BaN2Ti (P4/nmm, No. 129) | optPBE-vdW (remark: doubtful) | electron band mass: 0.28 m_0